{"formula": "monoclinic HfO₂(1̄11), OH-terminated with 2.3 terminal and 2.3 bridging groups per nm², where F substitutes for OH at 3.1 per nm²", "case": "recoil ejection of HfF from the surface, whole HfF group kicked away from the surface along its normal, ligands shared with neighbours included, 6 Hf-O and 1 F-Hf surface bonds, Hf 2.01 Å below the topmost atom, 1.31 nm² slab cell at 0 K", "xc": "r²SCAN", "average Hf-O bond length to the surface before the kick [Å]": 2.13, "bond length d_F–Hf to the substrate before the impulse [Å]": 2.07, "d_Hf–F (intragroup, before kick) [Å]": 2.54, "sum of Bader charges over the group's atoms prior to recoil [e]": 1.89, "atoms-in-molecules (AIM) charge on the kicked Hf before the impulse [e]": 2.67, "pre-recoil average Bader net charge of the hafnium atoms bonded to it [e]": 2.66}